DFT results

a-ZrO$_{2}$–crystalline HfNbC$_{2}$ interface, with 7 O/nm² at the interface; r²SCAN (remark: a learned potential made the glass); work function of the parted electrode 5.550 eV
a-HfO$_{2}$–largely disordered CaMg interface, with 4.5 O/nm² at the interface; r²SCAN (remark: a learned potential made the glass); work function of the parted electrode 3.137 eV